Calculated properties

Q: What does PBEsol on r²SCAN geometries give for one impact of a neutral 25 eV Ar atom on H-terminated Si(111) with 7.8 H per nm² replaced by Cl (normal incidence, b(Cl) = 1.72 Å and b(Si) = 1.72 Å, with Cl 2.1 Å above the top and Si at it, Ts = 0 K) (remark: not checked against measurements; one trajectory, not a mean)?
A: The lasting ΔE: relaxed slab with Ar and whatever it lost, at rest, minus pristine slab and free Ar is 5.73 eV.

Task: estimate the RPBE on r²SCAN geometries result for one impact of a neutral 25 eV Xe atom on O/Mo(110) (2×1), θ = 0.5 ML, threefold-hollow adsorption (normal incidence at 0 K, aimed 0.1 Å off the highest Mo, the path missing an O 1.1 Å above the top by 1.77 Å and a second O 1.1 Å above the top by 1.78 Å) (remark: not checked against measurements; one trajectory, not a mean).
Answer: net energy change of the relaxed slab plus any departed species at rest, relative to the pristine slab and the free projectile 0.36 eV